Computed values

[r²SCAN+rVV10] Mo2SSe2Te (space group Cm): hole mass (harmonic mean over directions) = 1.165 m_e
[rVV10] ordered ScSBr0.5I0.5 (space group Pmm2, no. 25), two-dimensional structure, 2 layers thick (remark: doubtful): mean electron effective mass = 1.14 m_e
[r2SCAN meta-GGA] Ru2CoNiGe4 (space group Cm), (010) surface, 5.6 Å film: density of states within about 0.2 eV of the Fermi level = 0.573 states/eV per atom
[DFT (PBEsol)] Mn2Fe5Co (space group I4mm, no. 107), (100) facet, 5.9-Å-thick slab: surface energy = 3.05 J/m2